Computed values

We ran LAK on Sn<sub>2</sub>ZnO<sub>3</sub> (P2<sub>1</sub>/m) and found that its CBM effective mass is 1.14 m₀.
When RuGe<sub>4</sub> (P3<sub>1</sub>21) is calculated with GGA-PBEsol, the calculated E<sub>gap</sub> is 0.0 eV.
We ran HSE on Lu6TeO12 (R-3) and found that its calculated smallest direct gap is 4.729 eV.
When La<sub>4</sub>CuIn<sub>3</sub> (P4/mmm) is calculated with GGA-PBEsol, the volume per atom is 28 A^3/atom.